Simulation summary

Within GAM, a neutral Ca-site vacancy in CaIr2Si in No. 141 (simulation box of 32 atoms) is found to have a density of states N(E) averaged over approximately EF ± 0.4 eV of 0.495 states/eV per atom. A neutral Al-site vacancy (next to 8 Al, 3 Nb and 1 W) in TiNb2WAl12 in No. 35 (simulation box of 48 atoms) was studied in HSEsol, where its density of states N(E) averaged over approximately EF ± 0.4 eV equals 0.221 states/eV per atom. Within optB88-vdW, V5MoFe2 in No. 139 is found to have a density of states N(E) averaged over approximately EF ± 0.4 eV of 0.856 states/eV per atom. Within GGA-PBEsol, Ga substituting for Si (next to 1 Hf, 3 Ni, 1 Si and 4 Zr) in Hf2ZrNi2Si3 in C2/m (8.33% Ga) is found to have a density of states N(E) averaged over approximately EF ± 0.4 eV of 0.564 states/eV per atom.